Computed values

| compound | system | functional | remark | result |
|---|---|---|---|---|
| Zn segregated to the (21-31) twin boundary of hcp Ru | areal solute density 1/0.93 nm⁻² | GGA-PBEsol | only its sign in r2SCAN was checked against measurements | change in ideal work of separation per segregant atom, Rice-Wang thermodynamic model, segregant at its most favourable site on either fracture surface (negative if embrittling) -1.42 eV |
| Ni at the Mo(110)/TaN(0001) coincidence interface with Ta-terminated WC-type TaN | interfacial solute density of one atom per 1.05 nm², 15:14 surface cells in coincidence at 0.4°, TaN side strained by 1.4% and -0.7% | r²SCAN | this method missed its lab check; an idealized interface, with no sites tried inside the TaN; the host has moments that may be an artifact | ΔW_sep per solute atom (Rice-Wang), solute on the TaN fracture surface, negative for embrittlement -0.68 eV; change in ideal work of separation per unit area on solute segregation, solute remaining on the TaN surface -0.10 J m⁻² |
| Mn at the Ru(0001)/Ti(0001) coincidence interface | solute coverage 1 atom per 1.01 nm², 16:13 coincidence cell, 13.9° rotation, Ti strained 2.2% and 2.2% | r²SCAN | this method missed its lab check; an idealized interface, with no sites tried inside the Ti; the conductor would break within itself first | Rice-Wang ΔW_sep per solute, solute retained on the cleaved Ti surface (< 0 embrittling) 0.60 eV; areal change in interface separation energy caused by the solute, solute left on the Ti surface 0.09 J m⁻² |
| In at the Mo(110)/β-Si3N4(0001) coincidence interface | interfacial solute density of one atom per 1.05 nm², 15:2 surface cells in coincidence at 19.5°, Si3N4 side strained by 3.6% and 1.5% | RPBE | the same calculation in r2SCAN missed its lab check; an idealized interface, with no sites tried inside the Si3N4; the fracture surfaces are metastable; the parted face has a broken bond, near which the guest sits; includes a transfer of charge that parted faces wouldn't have | ΔW_sep per solute atom (Rice-Wang), solute on the Si3N4 fracture surface, negative for embrittlement -1.38 eV |